DFT results

Formula, Space group, System, Method, Remark, Λ_ph at 50% cumulative κ_ph [nm]
indium gallium zinc oxide (ZnInGaO4), No. 160, "lithium on the gallium site, ordered model, q = -2, n_def = 1×10²⁰ cm⁻³, T = 300 K, BTE-RTA without phonon-carrier scattering", PBEsol (partly with r²SCAN force constants) + T-matrix and Boltzmann transport, "the same calculation in r2SCAN missed its lab check on dopants that give free carriers; the defect's scattering is probably a little low; the real, disordered material conducts heat much less well", 180